DFT results

DFT-r2SCAN predicts that interstitial H in amorphous In-Ga-Zn-O with an In:Ga:Zn atomic ratio of 4:1:1 (averaged over samples) (remark: a learned potential made the glass; the activation energy is too high, to judge by measurements) has a long-range migration enthalpy Em from the ground-state site, q = +1 of 1.34 eV.
HSE06 on r2SCAN geometries gives a Ga atom (bonded to 6 O; 3.79 Å from the defect) at interstitial H (charge +1; as a hydroxyl; nearest metals In at 2.6 Å, Ga at 2.6 Å, In at 2.8 Å, In at 3.1 Å and In at 3.1 Å) in amorphous In-Ga-Zn-O (In:Ga:Zn = 3:2:1) (remark: such values missed their lab check; a learned potential made the glass; includes a lasting rearrangement of the glass) a ⁷¹Ga quadrupolar coupling constant C_Q of -12.4 MHz.
r2SCAN-D4//ωB97X-D3(BJ) predicts that the gas-phase dissociative ionization e⁻ + MoCp(CO)2(NO) → MoCp(CO)(NO) + CO⁺ + 2 e⁻ (remark: not checked against measurements) has a reaction threshold energy from thermochemistry at 0 K of 16.27 eV.
binary-encounter-Bethe (BEB) theory on Hartree-Fock orbitals with an ωB97M-V threshold predicts that gaseous MoCl3(OtBu) (name: (tert-butoxo)trichloromolybdenum) (remark: not checked against measurements; Hartree-Fock's electronic state may differ from DFT's) has a maximum total ionisation cross section by electron impact of 23.8 Å² and a peak position of the electron-impact ionization cross section of 78 eV.
DFT-PBEsol gives the band of the antisymmetric C-H stretch of CH3 bonded to C (4 modes per cell) at the reacting site after the step O-H* + Hf(MeCp)2Me(OMe) → O-Hf(MeCp)2(OMe)* + CH4 on hydroxylated α-Al2O3(0001) slab bearing 15.3 bridging OH per square nanometer of surface (cell area 1.4 nm²) (remark: the product may have lower forms) an average interatomic distance in the bonds that stretch of 1.104 Å.
DFT-r2SCAN predicts that an As_2O≡Ga• centre near the interface of Al2O3 on cation-terminated In0.5Ga0.5As(001) (0.5 Å into the In0.5Ga0.5As from interface 2, the lower cation-terminated (001) face of In0.5Ga0.5As against Al2O3, total charge 0, reaction: Ga• + HCl → Ga-Cl + H) (remark: one path at one site in one model; the dangling bond's spin starts on another atom; the released atom ends up bonded, not free; not checked against measurements) has an energy of the reaction-path starting point relative to the neutral dangling bond and HCl at infinite separation of 0.05 eV, an ETS relative to neutral DB + HCl(g) of 0.11 eV and a reaction energy referenced to isolated reactants, with the products fully separated of 0.54 eV.
DFT-r2SCAN predicts that a free-standing 1.19 nm thick (111) film of Ag [Fm-3m] (5 atomic layers, 300 K, current along [10-1], by projection on atomic spheres) has a ballistic conductance projected onto layer 1 from the top, normalized to the total of 20.1 %, a ballistic conductance projected onto layer 2 from the top, normalized to the total of 19.8 % and a ballistic conductance projected onto layer 3 from the top, normalized to the total of 20.2 %.
r2SCAN+rVV10 predicts that the reaction Si-O + HF → Si-F + H-O of one molecule with one Si-O bond in amorphous Zn2SiO4 network (for one 1.64 Å Si–O bond chosen for a low-energy transition state, attacked Si bonded to 4 O, leaving O bonded to 1 Si and 2 Zn at 108° and 125° to that bond) (remark: this method missed its lab check on reaction energies; a learned potential made the glass; other bonds change too; the search is unsure in glasses with a metal; includes a lasting rearrangement of the glass) has a reaction energy relative to the gas-phase molecule and the pristine glass (negative = exothermic) of -0.59 eV.
DFT-r2SCAN predicts that cubic AlRu [Pm-3m, No. 221] (compressive loading in the [111] direction, uniaxial stress state) (remark: past the first instability in r2SCAN) has a transverse strain perpendicular to the loading direction and to [1-10] at 24% compressive strain of 7.5 %, a transverse strain perpendicular to the loading direction and to [1-10] at 26% compressive strain of 8.3 %, a transverse strain perpendicular to the loading direction and to [1-10] at 28% compressive strain of 9.1 % and a transverse strain perpendicular to the loading direction and to [1-10] at 30% compressive strain of 9.9 %.
LAK + Boltzmann transport with a constant mean free path gives BaCuN [C2/c] (r2SCAN structure, axes b < c < a) (remark: not checked against measurements; its Fermi surface is small, so slight doping could change this greatly; it has a gap, or nearly one, in some functional, so may be no metal) an orbital magnetoresistance with the field perpendicular to the current (three-axis average, field × mean free path = 100 T nm) of 5.0 %, an orbital magnetoresistance with the field perpendicular to the current (three-axis average, field × mean free path = 1000 T nm) of 230 %, an orbital magnetoresistance with field parallel to current (average of three axes, B times mean free path = 100 T nm) of 0.83 % and an orbital magnetoresistance with field parallel to current (average of three axes, B times mean free path = 1000 T nm) of 5.2 %.
r2SCAN+rVV10 predicts that the reaction Si-H* + SiMe3(NMe2) → Si-SiMe3* + HNMe2 (SiMe3(NMe2) = (dimethylamino)trimethylsilane) on dimerized Si(100)-(2×1) surface saturated with one H atom per dimer atom (1.18 nm² supercell) has a dTS(H–N) of the bond formed in the reaction of 1.02 Å, a Si-Si separation at the saddle point (bond formed in the reaction) of 2.81 Å, a dTS(Si–H) of the bond cleaved in the reaction of 2.41 Å, a dTS(Si–N) of the bond cleaved in the reaction of 2.06 Å, a lower bound on the saddle-point imaginary frequency of 51 1/cm and a zero-point energy difference between the transition state and the separated reactants of 0.18 eV.
optB88-vdW//rev-vdW-DF2 predicts that *CH3CH → *CH2CH + *H over Ru(0001) (remark: not checked against measurements) has a ΔE_rxn (species adsorbed separately) of -0.23 eV.
rev-vdW-DF2 gives C2H5 on the Si-terminated IrSi(011) surface (axes b < a < c) (remark: this method missed its lab check) a formation energy referenced to gas-phase CH4 and H2 of 0.37 eV.
rev-vdW-DF2 predicts that In in place of one Rh atom 0.5 Å below the Si-terminated MnP-type RhSi(011) surface (axes b < a < c, In relaxes off the site) (remark: this method missed its lab check on pure metals; reference state: a whole plane shifted sideways, so it may depend on the slab's size) has an energy of segregation from the corresponding site 3.3 Å deep to this site (negative if favorable) of -1.41 eV.
transition-state theory on rev-vdW-DF2//r2SCAN+rVV10 predicts that the reaction Cl* + H* → HCl(g) (recombinative desorption; both atoms leave one Ge atom) with both atoms from the first of two neighbouring top atoms that aren't dimerised (GeH-Cl and GeH-H) on 2×1-reconstructed Si(001) with a single atomic layer of Ge at the surface, otherwise H-saturated (2.36 nm² surface cell) (remark: r2SCAN+rVV10 missed its lab check on barriers) has a log10 k (k in s⁻¹) at 400 °C of 2.1, a log10 k (k in s⁻¹) at 600 °C of 4.8, a log10 k (k in s⁻¹) at 800 °C of 6.5 and a log10 k (k in s⁻¹) at 1000 °C of 7.7.
r2SCAN-D4//ωB97X-D3(BJ) gives the oxidative-addition channel of the gas-phase Rh(acac)(CO) + SiH2Cl2 reaction leading to Rh(SiH2Cl)(acac)Cl(CO) (acac: acetylacetonate) (remark: the same calculation in ωB97M-V missed its lab check on activation energies) a H(TS) − ΣH(isolated starting reactants) at 298 K for step 2 of 2 on the singlet path of -105.5 kJ/mol.